compound  symmetry  case  method  calculated minimum direct band gap [eV]
CaMg2Bi2  P-3m1  -0.75% biaxial strain in the (0001) plane  SCAN0  1.852
CdLuNO  Pmma  on the lattice of MgLuNO  HSE06  2.022